Simulation summary

Hexafluoroacetylacetone (enol) adsorbed on amorphous HfO$_2$ with 6.7 OH/nm² (1.19 nm² supercell) was studied in transition-state theory on optB88-vdW//r2SCAN+rVV10 (remark: not checked against measurements; one patch of a glass that a learned potential made), where its Arrhenius activation energy for molecular desorption (250 °C) equals 1.13 eV, its decadic logarithm of the molecular desorption rate constant in s⁻¹ at 150 °C equals 4.6, its decadic logarithm of the molecular desorption rate constant in s⁻¹ at 250 °C equals 7.2, its decadic logarithm of the molecular desorption rate constant in s⁻¹ at 350 °C equals 8.9 and its decadic logarithm of the molecular desorption rate constant in s⁻¹ at 450 °C equals 10.1.
Tetrakis(dimethylamido)titanium adsorbed on amorphous Si3N4 with 4.3 NH2 and 4.3 NH per nm² (1.16 nm² cell) was studied in transition-state theory on r2SCAN+rVV10 (remark: not checked against measurements; one patch of a glass that a learned potential made; the slab has a lower form), where its Arrhenius activation energy for molecular desorption (250 °C) equals 0.82 eV, its log₁₀ of the Arrhenius prefactor for desorption of the intact molecule, in s⁻¹, at 250 °C equals 18.4, its decadic logarithm of the molecular desorption rate constant in s⁻¹ at 150 °C equals 8.6, its decadic logarithm of the molecular desorption rate constant in s⁻¹ at 250 °C equals 10.5, its decadic logarithm of the molecular desorption rate constant in s⁻¹ at 350 °C equals 11.8 and its decadic logarithm of the molecular desorption rate constant in s⁻¹ at 450 °C equals 12.6.
Within transition-state theory on r2SCAN+rVV10, MoO2Cl2 adsorbed on a full inhibitor layer of 1,2,4-triazole (bound by triazole → C2H3N3*; 2.6 per nm²) on bare molybdenum(110) (1.54 nm² supercell) (remark: not checked against measurements; with estimated vibrations) is found to have an Arrhenius activation energy for molecular desorption (400 °C) of 2.70 eV, a log₁₀ of the Arrhenius prefactor for desorption of the intact molecule, in s⁻¹, at 400 °C of 18.2, a decadic logarithm of the molecular desorption rate constant in s⁻¹ at 250 °C of -7.9, a decadic logarithm of the molecular desorption rate constant in s⁻¹ at 400 °C of -2.1 and a decadic logarithm of the molecular desorption rate constant in s⁻¹ at 550 °C of 1.6.
Within transition-state theory on r2SCAN+rVV10, tetrakis(dimethylamido)hafnium adsorbed on a full inhibitor layer of N,N-dimethylaniline (bound by PhNMe2 → C8H10N* + ½ H2; 2.0 per nm²), less one molecule per cell, on bare tungsten(110) (1.48 nm² supercell) (remark: not checked against measurements; with estimated vibrations) is found to have an Arrhenius activation energy for molecular desorption (250 °C) of 1.34 eV, a log₁₀ of the Arrhenius prefactor for desorption of the intact molecule, in s⁻¹, at 250 °C of 23.7, a decadic logarithm of the molecular desorption rate constant in s⁻¹ at 150 °C of 7.7, a decadic logarithm of the molecular desorption rate constant in s⁻¹ at 250 °C of 10.7 and a decadic logarithm of the molecular desorption rate constant in s⁻¹ at 350 °C of 12.8.
H2O adsorbed on a full inhibitor layer of bis(dimethylamino)dimethylsilane (bound by SiMe2(NMe2)2 + H* → SiC4H12N* + C2H7N; 0.7 per nm²) on methyl-terminated amorphous SiO$_2$ with residual OH (2.8 Si-CH$_3$ and 1.4 OH per nm²), a model of SiOCH (1.45 nm² supercell) was studied in transition-state theory on ωB97M-V//r2SCAN+rVV10 (remark: r2SCAN+rVV10 missed its lab check on layers' densities and losses; one patch of a glass that a learned potential made; the slab may have a lower form), where its Arrhenius activation energy for molecular desorption (250 °C) equals 0.20 eV, its decadic logarithm of the molecular desorption rate constant in s⁻¹ at 150 °C equals 12.1, its decadic logarithm of the molecular desorption rate constant in s⁻¹ at 250 °C equals 12.6, its decadic logarithm of the molecular desorption rate constant in s⁻¹ at 350 °C equals 12.9 and its decadic logarithm of the molecular desorption rate constant in s⁻¹ at 450 °C equals 13.1.
SiH3Cl adsorbed on adsorbate-free Si(100) with p(2×2) dimer buckling (1.18 nm² supercell) was studied in transition-state theory on r2SCAN+rVV10, where its Arrhenius activation energy for molecular desorption (250 °C) equals 0.37 eV, its log₁₀ of the Arrhenius prefactor for desorption of the intact molecule, in s⁻¹, at 250 °C equals 15.3, its decadic logarithm of the molecular desorption rate constant in s⁻¹ at 150 °C equals 10.8, its decadic logarithm of the molecular desorption rate constant in s⁻¹ at 250 °C equals 11.7, its decadic logarithm of the molecular desorption rate constant in s⁻¹ at 350 °C equals 12.3 and its decadic logarithm of the molecular desorption rate constant in s⁻¹ at 450 °C equals 12.6.
Tricarbonyl(trimethylenemethane)ruthenium adsorbed on a full inhibitor layer of pyridine (bound by pyridine → pyridine*; 2.5 per nm²) on bare Ru(0001) (1.57 nm² cell) was studied in transition-state theory on optB88-vdW//r2SCAN+rVV10 (remark: not checked against measurements; with estimated vibrations), where its Arrhenius activation energy for molecular desorption (250 °C) equals 0.62 eV, its decadic logarithm of the molecular desorption rate constant in s⁻¹ at 150 °C equals 10.1, its decadic logarithm of the molecular desorption rate constant in s⁻¹ at 250 °C equals 11.6 and its decadic logarithm of the molecular desorption rate constant in s⁻¹ at 350 °C equals 12.5.
H2 adsorbed on TiN(111), with a full layer of O in the places of the next N, and H on one O in three, carrying the product of O-H* + RuO4 → O* and (RuO4·H)* (0.93 nm² supercell) was studied in transition-state theory on rev-vdW-DF2//r2SCAN+rVV10 (remark: not checked against measurements; a structure isn't fully relaxed; includes a rearrangement of the surface; the adsorbed molecule has a nearly broken bond; the reference surface relaxed to a lower form), where its Arrhenius activation energy for molecular desorption (250 °C) equals 0.88 eV, its decadic logarithm of the molecular desorption rate constant in s⁻¹ at 150 °C equals 5.2, its decadic logarithm of the molecular desorption rate constant in s⁻¹ at 250 °C equals 7.2, its decadic logarithm of the molecular desorption rate constant in s⁻¹ at 350 °C equals 8.6 and its decadic logarithm of the molecular desorption rate constant in s⁻¹ at 450 °C equals 9.6.
Within transition-state theory on rev-vdW-DF2//r2SCAN+rVV10, HfCl4 adsorbed on a full inhibitor layer of trichloro(propyl)silane (bound by Si(nPr)Cl3 → SiC3H7Cl2* + Cl*; 2.0 per nm²), less one molecule per cell, on bare copper(111) (1.48 nm² supercell) (remark: not checked against measurements; with estimated vibrations) is found to have an Arrhenius activation energy for molecular desorption (250 °C) of 1.03 eV, a decadic logarithm of the molecular desorption rate constant in s⁻¹ at 150 °C of 4.5, a decadic logarithm of the molecular desorption rate constant in s⁻¹ at 250 °C of 6.9 and a decadic logarithm of the molecular desorption rate constant in s⁻¹ at 350 °C of 8.5.
Bis(ethylcyclopentadienyl)ruthenium adsorbed on a full inhibitor layer of pyridine (bound by pyridine + H* → C5H6N*; 1.4 per nm²) on amorphous TiO$_2$ with 4.1 OH/nm² (1.46 nm² supercell) was studied in transition-state theory on HSE06-D3(BJ)//r2SCAN+rVV10 (remark: not checked against measurements; one patch of a glass that a learned potential made; the reference layer relaxed to a lower form; with estimated vibrations), where its Arrhenius activation energy for molecular desorption (250 °C) equals 1.01 eV, its decadic logarithm of the molecular desorption rate constant in s⁻¹ at 150 °C equals 6.2, its decadic logarithm of the molecular desorption rate constant in s⁻¹ at 250 °C equals 8.5 and its decadic logarithm of the molecular desorption rate constant in s⁻¹ at 350 °C equals 10.0.
MoCl5 adsorbed on a full inhibitor layer of isopropanol (bound by iPrOH + OH* → C3H7O* + H2O; 3.6 per nm²), less one molecule per cell, on amorphous Al2O3 with 7.2 OH per nm² (1.11 nm² cell) was studied in transition-state theory on r2SCAN+rVV10 (remark: not checked against measurements; one patch of a glass that a learned potential made; the slab has a lower form; with estimated vibrations), where its Arrhenius activation energy for molecular desorption (400 °C) equals 0.89 eV, its log₁₀ of the Arrhenius prefactor for desorption of the intact molecule, in s⁻¹, at 400 °C equals 19.2, its decadic logarithm of the molecular desorption rate constant in s⁻¹ at 250 °C equals 10.7 and its decadic logarithm of the molecular desorption rate constant in s⁻¹ at 400 °C equals 12.6.
Within transition-state theory on rev-vdW-DF2//r2SCAN+rVV10, tricarbonyl(trimethylenemethane)ruthenium adsorbed on amorphous InGaZnO$_4$ with 6.9 OH/nm² (1.16 nm² supercell) (remark: not checked against measurements; one patch of a glass that a learned potential made; the slab has a lower form) is found to have an Arrhenius activation energy for molecular desorption (250 °C) of 0.60 eV, a decadic logarithm of the molecular desorption rate constant in s⁻¹ at 150 °C of 9.9, a decadic logarithm of the molecular desorption rate constant in s⁻¹ at 250 °C of 11.3, a decadic logarithm of the molecular desorption rate constant in s⁻¹ at 350 °C of 12.3 and a decadic logarithm of the molecular desorption rate constant in s⁻¹ at 450 °C of 12.9.